| Crystal | System | Method | Remark | Result |
|---|---|---|---|---|
| a-In2O3 | reaction In-O + NH3 → In-NH2 + H-O of one molecule with one In-O bond, at one 2.24 Å bond picked as typical, with the attacked In bonded to 6 O, and the leaving O to 4 In at angles of 99°, 100° and 103° to the bond, with the molecule beside it, before it reacts | r2SCAN+rVV10 | a learned potential made the glass; other bonds change too | net atomic charge on the attacked In (Bader) 1.90 e; q_Bader(leaving O) -1.26 e; AIM charge on the nitrogen atom from the reactant molecule -1.38 e; Bader charge on the transferred H atom 0.51 e |
| amorphous InGaZnO4 | reaction In-O + HCl → In-Cl + H-O of one molecule with one In-O bond, at one 2.15 Å bond picked as typical, with the attacked In bonded to 5 O, and the leaving O to 1 Ga, 1 Zn and 2 In at angles of 105°, 106° and 120° to the bond, in the product | r2SCAN+rVV10 | a learned potential made the glass; other bonds change too; the molecule falls apart with no barrier | net atomic charge on the attacked In (Bader) 1.87 e; q_Bader(leaving O) -1.28 e; AIM charge on the chlorine atom from the reactant molecule -0.64 e; Bader charge on the transferred H atom 0.60 e |